Calculated properties

DFT (PBEsol) run on NiCdOS (P4/nmm) finished: elastic stiffness c33 = 71.68 GPa, elastic stiffness c44 = 4.81 GPa, Poisson's ratio νH in the Hill approximation = 0.383
r2SCAN meta-GGA run on Ge3C (P-3m1) finished: elastic stiffness c33 = 255.3 GPa, elastic stiffness c44 = 59.85 GPa, Poisson's ratio νH in the Hill approximation = 0.251, theoretical Vickers hardness (Hv, empirical model) = 8.701 GPa, aggregate compressional wave velocity VP = 5.578 km/s, polycrystalline transverse sound velocity = 3.218 km/s
DFT (PBEsol) run on Hf4N2AsSb (P-6m2) finished: elastic stiffness c33 = 302.2 GPa, elastic stiffness c44 = 139.0 GPa, Poisson's ratio νH in the Hill approximation = 0.301, aggregate compressional wave velocity VP = 4.832 km/s, polycrystalline transverse sound velocity = 2.577 km/s, Debye characteristic temperature from elastic data = 342.5 K
HSE06 hybrid DFT run on WPd3 (P63/mmc) finished: elastic stiffness c33 = 433.9 GPa, elastic stiffness c44 = 73.45 GPa, Poisson's ratio νH in the Hill approximation = 0.334, aggregate compressional wave velocity VP = 5.082 km/s, polycrystalline transverse sound velocity = 2.539 km/s, Debye characteristic temperature from elastic data = 345.9 K
optB88-vdW run on LiBaAs (P-6m2) finished: elastic stiffness c33 = 78.81 GPa, elastic stiffness c44 = 17.61 GPa, Poisson's ratio νH in the Hill approximation = 0.225, aggregate compressional wave velocity VP = 3.893 km/s, polycrystalline transverse sound velocity = 2.320 km/s, Debye characteristic temperature from elastic data = 254.0 K
DFT (PBEsol) run on intermetallic Ir3Ga2Al (P4/mmm) finished: elastic stiffness c33 = 306.6 GPa, elastic stiffness c44 = 85.65 GPa, unscreened plasma energy averaged over polarisation directions = 4.308 eV, Drude ħω_p (ab-plane component) = 4.339 eV, c-axis Drude plasma frequency = 4.245 eV, bulk resistivity × MFP, directional mean = 21.28 10⁻¹⁶ Ω m²
DFT (PBEsol) run on intermetallic BaCa2LaAu (P4/mmm) finished: elastic stiffness c33 = 69.30 GPa, elastic stiffness c44 = 11.80 GPa, unscreened plasma energy averaged over polarisation directions = 2.529 eV, Drude ħω_p (ab-plane component) = 2.323 eV, c-axis Drude plasma frequency = 2.897 eV, bulk resistivity × MFP, directional mean = 24.19 10⁻¹⁶ Ω m²
DFT (PBEsol) run on intermetallic CaRu2Ga3 (P6/mmm) finished: elastic stiffness c33 = 259.5 GPa, elastic stiffness c44 = 60.94 GPa, unscreened plasma energy averaged over polarisation directions = 3.724 eV, Drude ħω_p (ab-plane component) = 2.671 eV, c-axis Drude plasma frequency = 5.228 eV, bulk resistivity × MFP, directional mean = 17.68 10⁻¹⁶ Ω m²
HSE06 hybrid DFT run on MoCu6Zn (P4/mmm) finished: elastic stiffness c33 = 156.9 GPa, elastic stiffness c44 = 86.94 GPa, Poisson's ratio νH in the Hill approximation = 0.361, aggregate compressional wave velocity VP = 4.713 km/s, polycrystalline transverse sound velocity = 2.196 km/s, Debye characteristic temperature from elastic data = 315.2 K
DFT (PBEsol) run on CaHfN2 (R-3m) finished: elastic stiffness c33 = 365.4 GPa, elastic stiffness c44 = 124.4 GPa, Poisson's ratio νH in the Hill approximation = 0.194, aggregate compressional wave velocity VP = 6.785 km/s, polycrystalline transverse sound velocity = 4.179 km/s, Debye characteristic temperature from elastic data = 588.0 K
DFT (PBEsol) run on scandium aluminum boride (ScAlB4) (P6/mmm), 1 + 1 superlattice finished: elastic stiffness c33 = 404.7 GPa, elastic stiffness c44 = 54.61 GPa, unscreened plasma energy averaged over polarisation directions = 5.741 eV, Drude ħω_p (ab-plane component) = 4.973 eV, c-axis Drude plasma frequency = 7.031 eV, bulk resistivity × MFP, directional mean = 11.81 10⁻¹⁶ Ω m²
DFT (PBEsol) run on sodium cadmium phosphide (NaCdP) (P4/nmm) finished: elastic stiffness c33 = 73.83 GPa, elastic stiffness c44 = 17.83 GPa, Poisson's ratio νH in the Hill approximation = 0.288, aggregate compressional wave velocity VP = 4.045 km/s, polycrystalline transverse sound velocity = 2.208 km/s, Debye characteristic temperature from elastic data = 262.8 K
DFT (PBEsol) run on potassium calcium tantalum oxide (K2CaTa2O7) (I4/mmm) finished: elastic stiffness c33 = 137.9 GPa, elastic stiffness c44 = 33.80 GPa, Poisson's ratio νH in the Hill approximation = 0.262, aggregate compressional wave velocity VP = 5.664 km/s, polycrystalline transverse sound velocity = 3.218 km/s, Debye characteristic temperature from elastic data = 441.4 K
DFT (PBEsol) run on intermetallic Pt3Cd2Cu (P-3m1) finished: elastic stiffness c33 = 284.7 GPa, elastic stiffness c44 = 46.58 GPa, Poisson's ratio νH in the Hill approximation = 0.369, aggregate compressional wave velocity VP = 4.053 km/s, polycrystalline transverse sound velocity = 1.848 km/s, Debye characteristic temperature from elastic data = 248.3 K
DFT (PBEsol) run on intermetallic NbRh3Al2 (P4/mmm) finished: elastic stiffness c33 = 352.5 GPa, elastic stiffness c44 = 134.4 GPa, Poisson's ratio νH in the Hill approximation = 0.276, aggregate compressional wave velocity VP = 6.490 km/s, polycrystalline transverse sound velocity = 3.609 km/s, Debye characteristic temperature from elastic data = 498.0 K
DFT (PBEsol) run on NbVAl6 (P4/mmm) finished: elastic stiffness c33 = 278.3 GPa, elastic stiffness c44 = 107.6 GPa, Poisson's ratio νH in the Hill approximation = 0.177, aggregate compressional wave velocity VP = 8.051 km/s, polycrystalline transverse sound velocity = 5.044 km/s, Debye characteristic temperature from elastic data = 669.9 K